r2SCAN+rVV10 gives Sb2S5 (P21212, orthorhombic) an average volume per atom of 28.1 A^3/atom. DFT (r2SCAN) predicts that Be3TeO6 (R-3, rhombohedral) has a shear modulus G of 56 GPa and a Young modulus of 138 GPa. Boltzmann equation in PET-MAD, on a structure that the potential relaxed and DFT didn't gives ReWCaKO8 (P2/c, monoclinic) (temperature: 300) a MLIP-BTE fraction of phonon thermal conductivity arising from intermode tunneling at 300 K of 31.29 %, a four-phonon scattering fraction for heat-carrying phonons at 300 K (BTE, MLIP) of 18.1 %, a phonon MFP at 50% of cumulative κ_L at 300 K from the Boltzmann transport equation with an MLIP of 4.6 nm, a lattice thermal conductivity κ_a at 300 K (Boltzmann transport, ML potential) of 1.29 W/m-K, a lattice thermal conductivity κ_b at 300 K from BTE calculations with an ML potential of 0.66 W/m-K and a c-axis lattice thermal conductivity at 300 K from the Boltzmann transport equation with a machine-learned potential of 1.25 W/m-K. r2SCAN+rVV10, for the best-conducting or the mean polarisation gives Sc2LuSe6 (P-3m1, trigonal) an energy of the first plasmon for the polarisation of highest conductivity or averaged over polarisations of 0.75 eV.